FeAlF6 (P-31c) / r2SCAN+U / nearest neighbours (Al–F): 1.81 Å / nearest neighbours (Fe–F): 1.94 Å
Y3AgGa2 intermetallic (P4/mmm, no. 123) / DFT-r2SCAN / reflectance (450 nm): 61 % / reflectance (550 nm): 60 % / reflectance (633 nm): 59 % / reflectance (650 nm): 59 %